Compound & Space group & Case & Method & Result \\
\hline
Pd8SnAs2 & P-1 & (100) face, 4.5 Å thick film & rev-vdW-DF2 & N(E) within ~0.2 eV of EF 0.418 states/eV per atom \\
CsCl-type YAl & - & - & vdW-DF-cx & N(E) within ~0.4 eV of EF 0.423 states/eV per atom; modulus of rigidity (Hill average) 37.08 GPa; Young's modulus E in the Hill approximation 93.59 GPa; elastic constant C11 84.21 GPa; elastic constant C12 56.21 GPa; elastic constant C44 69.48 GPa \\